Calculated properties

When Y4Sb2S3 (P-3m1, no. 164) (fixed Bi4Sb2S3 cell) is calculated with rVV10, the softest optical mode frequency at q = 0 (negative if unstable) is 30.35 cm⁻¹.
When MgYAlSn2 (P3m1) (on the lattice of MgYAlGe2) is calculated with DFT-PBEsol, the softest optical mode frequency at q = 0 (negative if unstable) is 103.9 cm⁻¹.
We ran PET-MAD-S 1.6 (machine-learned potential) on zirconium molybdenum nitride (ZrMoN) (P4/nmm, no. 129) and found that its softest optical mode frequency at q = 0 (negative if unstable) is 131.6 cm⁻¹.
When intermetallic MgTiCu4 (Cmmm, no. 65) (fixed MgTiAu4 cell) is calculated with DFT-HSE06, the softest optical mode frequency at q = 0 (negative if unstable) is 37.71 cm⁻¹.
We ran PET-OMAD-S (machine-learned potential) on barium gallium oxide (Ba2Ga2O5) (C2/m, no. 12) and found that its softest optical mode frequency at q = 0 (negative if unstable) is 69.09 cm⁻¹, its mean κ_lat (T = 300 K) is 2.202 W/(m K) and its average lattice thermal conductivity of the isotopically pure crystal at 300 K is 2.204 W/(m K).
We ran DFT-HSE06 on titanium niobium silicide (Ti2NbSi2) (P4/mbm, no. 127) (uniaxial strain ∥ [110]: +3%) and found that its softest optical mode frequency at q = 0 (negative if unstable) is 125.2 cm⁻¹.
We ran DFT-PBEsol on CaWO4 (I41/a) (+1.5% uniaxial strain along [001]) and found that its softest optical mode frequency at q = 0 (negative if unstable) is 73.61 cm⁻¹.
We ran MACE-MPA-0 (machine-learned potential) on MoAs2 (C2/m) (+3% uniaxial strain along [001]) and found that its softest optical mode frequency at q = 0 (negative if unstable) is 130.2 cm⁻¹.
When intermetallic TaNi2 (Fd-3m, no. 227) is calculated with HSEsol, the softest optical mode frequency at q = 0 (negative if unstable) is 76.19 cm⁻¹.
When ScSnIO6 (P312, no. 149) (+2.4% (0001) biaxial strain, out-of-plane dimension fixed) is calculated with DFT-r2SCAN, the softest optical mode frequency at q = 0 (negative if unstable) is -48.51 cm⁻¹, the average high-frequency dielectric constant is 4.797 and the directionally averaged long-wavelength refractive index is 2.190.
We ran DFT-PBEsol on titanium indium boride (Ti3InB) (Pm-3m, no. 221) and found that its softest optical mode frequency at q = 0 (negative if unstable) is 151.5 cm⁻¹.
We ran DFT-PBEsol on Na2SiSeO6 (R3, no. 146) and found that its softest optical mode frequency at q = 0 (negative if unstable) is 196.9 cm⁻¹, its average high-frequency dielectric constant is 3.311, its directionally averaged long-wavelength refractive index is 1.819 and its extraordinary minus ordinary refractive index is -0.249.